DFT results

crystal & space group & system & functional & remark & result \\
\hline
CoCr & No. 62 & at 10 GPa & DFT (PBEsol) & - & N(E) within ~0.2 eV of E$_{F}$ 1.112 states/eV per atom \\
In$_{5}$PdY$_{3}$ & No. 189 & - & HISS & - & N(E) within ~0.2 eV of E$_{F}$ 0.234 states/eV per atom \\
AlZnCuSc & No. 216 & - & mBEEF & - & N(E) within ~0.2 eV of E$_{F}$ 0.273 states/eV per atom; mean carrier speed at the Fermi energy 8.605 10⁵ m/s \\
Mo$_{5}$Ti$_{3}$ & No. 123 & +2.4% biaxial strain parallel to (110) & HSE03 & - & N(E) within ~0.2 eV of E$_{F}$ 0.927 states/eV per atom; average in-plane stress (σ$_{xx}$ + σ$_{yy}$)/2 (tensile > 0) 4.875 GPa \\
InScCS & No. 10 & [001] axis strained uniaxially by +1% & DFT (PBEsol) & - & N(E) within ~0.2 eV of E$_{F}$ 0.153 states/eV per atom; strain energy E$_{s}$ 0.692 meV/atom; longitudinal stress in uniaxial tension (+) or compression (−) 1.585 GPa \\
RuYPO & No. 129 & +1% biaxial strain parallel to (001) & hybrid DFT (HSE06) & - & N(E) within ~0.2 eV of E$_{F}$ 0.238 states/eV per atom \\
Cd4HgO5 & C2/m & +3.6% biaxial strain in the (001) plane & DFT (r2SCAN) & doubtful: the average over energy may be far from the value at the Fermi level itself, and can even change the other way & N(E) within ~0.2 eV of E$_{F}$ 0.165 states/eV per atom \\
MnZn3S2Te2 & R-3m & - & DFT (PBEsol) & - & N(E) within ~0.2 eV of E$_{F}$ 0.262 states/eV per atom; spin polarization around the Fermi energy 6.10 %; largest atomic spin magnetic moment 4.259 Bohr magnetons \\